{"compound": "ring-C6 adsorbed on Ni-terminated δ-Ni2Si(100) (axes b < a < c)", "system": "ring-C6: a ring of bare carbon atoms", "method": "RPBE//rev-vdW-DF2", "remark": "the same calculation in rev-vdW-DF2 missed its lab check", "energy of formation from CH4(g) and H2(g) [eV]": 14.67}
{"compound": "HF2⁻-mediated Si–Ge bond scission in the SiGe model cluster SiH2(GeH3)-GeH3 in water", "system": "3 additional explicit water molecules, 1 M etchant, associative mechanism", "method": "ωB97M-V/SMD//B3LYP-D4", "remark": "this method missed its lab check; rough, as its top isn't a saddle; ωB97M-V's barriers for Ge and SiGe are far above those from measured etch rates", "gas-phase electronic contribution to ΔG‡ at 25 °C [kJ mol⁻¹]": -25.4, "implicit solvation contribution to the free energy barrier at 25 °C [kJ mol⁻¹]": 51.3, "zero-point correction to the Gibbs free energy barrier at 25 °C [kJ mol⁻¹]": 1.5, "thermal enthalpy contribution to ΔG‡ at 25 °C [kJ mol⁻¹]": 2.8, "entropic contribution (−TΔS‡) to the Gibbs free energy of activation at 25 °C [kJ mol⁻¹]": 45.2}
{"compound": "dissociative attachment process e + LuI3 → I + LuI2⁻ in the gas phase", "method": "PBE0-D3(BJ)//ωB97X-D3(BJ)", "remark": "not checked against measurements", "thermodynamic threshold (T = 0 K) [eV]": 1.95}
{"compound": "hydroxylated monoclinic ZrO2(-111), with 4.5 bridging OH per nm²", "system": "reaction C4H9S* + H2O → BuSH + OH* at a full inhibitor layer of butanethiol (bound by BuSH + OH* → C4H9S* + H2O; 3.0 per nm²), 1.33 nm² cell, gas at 10 Pa", "method": "transition-state theory on r2SCAN+rVV10", "remark": "this method missed its lab check on layers' densities and losses; the loss may only thin the layer", "log10 of the site-normalised net rate (s⁻¹) at 150 °C, parallel reactions not considered": 0.9, "log10 of the site-normalised net rate (s⁻¹) at 250 °C, parallel reactions not considered": 1.9, "log10 of the site-normalised net rate (s⁻¹) at 350 °C, parallel reactions not considered": 2.6, "log10 of the site-normalised net rate (s⁻¹) at 450 °C, parallel reactions not considered": 2.9}
{"compound": "GaN(10-10) with 1 ML NH2 atop surface Ga and 1 ML H atop surface N (one per site)", "system": "band of the N-H stretch of weakly hydrogen-bonded NH bonded to three Ga (6 modes per cell), in-plane cell area of 1.0 nm²", "method": "rev-vdW-DF2", "average length of the bonds undergoing the stretching vibration [Å]": 1.037}
{"compound": "4H-SiC (P63mc) doped with 3.8×10²⁰ cm⁻³ Te (0.781% of the Si sublattice)", "system": "neutral impurity under periodic boundary conditions, hexagonal-layer site surrounded by 4 C, site-symmetry group 3m, cell held at the undoped r2SCAN lattice, without spin-orbit coupling", "method": "r2SCAN", "remark": "not checked against measurements; another form is close in energy, and other methods may prefer it; one dopant per cell can't show mixed charge states", "host-band free-carrier count per dopant": 0.00}
{"compound": "C–O bond scission in cyclo[CH(O)CHCHCHCH]* to give C5H5* and O* on Mo(321)", "method": "r2SCAN+rVV10//rev-vdW-DF2", "remark": "not checked against measurements", "Δ_rE for separately adsorbed species [eV]": -2.01}
{"compound": "hydrogenated amorphous silicon carbonitride (SiCN:H) with 39% H (modelled as Si36N22C28H54)", "system": "reaction Si-C + HCl → Si-Cl + H-C of one molecule with one Si-C bond, at one 1.87 Å bond picked as typical, with the attacked Si bonded to 1 N and 3 C, and the leaving C to 2 H and 2 Si at angles of 105°, 113° and 117° to the bond", "method": "PBE0-D3(BJ) on r2SCAN+rVV10 geometries", "remark": "the glass is a bond-switching model; the highest of 2 saddles", "calculated band gap E_g at Γ for the transition structure [eV]": 4.39}
{"compound": "dissociation of cyclo[CH2CH2CH2CHCHCH]* into chd* and H* on the Ru(0001) surface", "system": "chd: 1,3-cyclohexadiene", "method": "harmonic transition-state theory on RPBE//rev-vdW-DF2", "lg(k_fwd/s⁻¹) at 200 °C": 7.8, "lg(k_fwd/s⁻¹) at 300 °C": 8.7, "lg(k_fwd/s⁻¹) at 400 °C": 9.4, "base-10 logarithm of the per-site reverse rate constant in s⁻¹ at 300 °C and unit coverages": 7.2}
{"compound": "W", "space_group": "Im-3m", "system": "(112)[-1-11] shear at a constant hydrostatic pressure of 8 GPa, other stress components relaxed, stress and strain relative to the hydrostatic state", "method": "r2SCAN", "enthalpy per atom relative to the unsheared state at a shear strain of 19.2% [meV atom⁻¹]": 253.3, "enthalpy per atom relative to the unsheared state at a shear strain of 21% [meV atom⁻¹]": 287.3}
{"compound": "monoclinic HfO2", "space_group": "P21/c", "system": "interstitial H next to interstitial O, in its lowest form at each charge", "method": "r2SCAN", "remark": "not checked against measurements", "algebraically smallest eigenvalue of P_ij, the elastic dipole tensor, in the +1 charge state with E_F at the valence-band edge (positive if the crystal expands) [eV]": 1.3, "second-largest principal value of the elastic dipole tensor P_ij at q = +1 with the Fermi level at the valence band edge (positive sign for expansion) [eV]": 4.5, "highest principal component of the elastic dipole tensor, P_max (charge state +1, Fermi level at the valence band maximum, positive for expansion of the host) [eV]": 9.2}
{"compound": "bare Cu(100)", "system": "reaction HfCl4 → HfCl3* + Cl* at a full inhibitor layer of (dimethylamino)trimethylsilane (bound by SiMe3(NMe2) → SiC5H14N* + ½ H2; 2.0 per nm²), 1.01 nm² cell, gas at 10 Pa", "method": "transition-state theory on optB88-vdW//r2SCAN+rVV10", "remark": "not checked against measurements; from a constrained structure, not a true saddle; the inhibitors move aside, over an unknown barrier; the top may be a constrained point on the way into the layer; with estimated vibrations", "Arrhenius activation energy of the reaction from the adsorbed state at 250 °C [eV]": 1.20, "log10(k/s⁻¹) from the adsorbed state at 250 °C": 1.9, "log10(k_−1/s⁻¹) for the reverse step at 250 °C": 3.3, "lg(r_f / s⁻¹) per site, reverse reaction excluded, T = 250 °C": -1.3}